Q: What does HSE give for Sc2S in P-3m1 (+2.4% uniaxial strain along [1-100])?
A: The lowest optical phonon at the zone centre (negative if imaginary) is 178.8 cm⁻¹.

Task: estimate the r²SCAN result for SnSi4C5 in R3m.
Answer: lattice constant a 3.179 Å, lattice constant c 39.16 Å, density 4.232 g/cm³ and mean distance to the nearest neighbour 1.897 Å

Task: estimate the HISS result for AlPO4 in P21.
Answer: lowest optical phonon at the zone centre (negative if imaginary) 28.15 cm⁻¹

Q: What does Stillinger-Weber (force field) give for Cd5Se2Te3 in R3m?
A: The volume is 31.4 Å³/atom.

Task: estimate the GGA-PBEsol result for Rb2PdAsP in P21/m (remark: doubtful).
Answer: static dielectric constant 12.4

Task: estimate the PET-OMat-S (machine-learned potential) result for TaTiPd4Zn2 in Cmmm.
Answer: transverse speed of sound in a polycrystal 2.365 km/s and elastic Debye temperature 319.9 K

Task: estimate the GGA-PBEsol result for Rh2PdZn3 in P4/mmm (at 4 GPa).
Answer: density of states within about 0.2 eV of the Fermi level 0.402 states/eV per atom

Task: estimate the rVV10 result for ZrWS3Te in P3m1.
Answer: bulk modulus 40 GPa

Q: What does HSE give for CdZn3Se3Te in Cm (+3% [001] uniaxial strain, lateral dimensions fixed)?
A: The theoretical band gap is 1.16 eV.

Task: estimate the r2SCAN+SOC result for CsNa2SbS4 in I-42m.
Answer: formation energy -1.02 eV/atom

Q: What does r2SCAN+D3(BJ) give for NaNbOCl4 in C2 (remark: doubtful)?
A: The electron effective mass is 1.53 m_e.

Task: estimate the r²SCAN result for Mg3HgSe2Te2 in P3m1.
Answer: density 4.682 g/cm³, mean distance to the nearest neighbour 2.662 Å, lattice constant a 4.423 Å, lattice constant c 14.38 Å and mean distance from the Mg site to its 4 nearest neighbours 2.692 Å

Q: What does HSE give for LiTl4Br3I2 in C2/m (remark: doubtful)?
A: The electron effective mass is 0.40 m_e.

Task: estimate the AM05 result for TaPd4 in I4/m.
Answer: density of states within about 0.2 eV of the Fermi level 0.833 states/eV per atom

Q: What does r²SCAN give for moganite (silicon(IV) oxide) (+3% biaxial strain in (100), no Poisson relaxation)?
A: The lowest optical phonon at the zone centre (negative if imaginary) is 47.65 cm⁻¹, the mean electronic relative permittivity is 2.297 and the long-wavelength refractive index (mean over directions) is 1.516.
As measured, unstrained SiO2 (amorphous, fused silica glass) has a refractive index of 1.458 (at 589 nm). As measured, unstrained SiO2 (α-quartz, P3121) has an electronic permittivity of 2.4.

Q: What does r2SCAN+rVV10 give for Ca3SeO6 in R-3 (remark: doubtful)?
A: The electron effective mass is 0.70 m_e.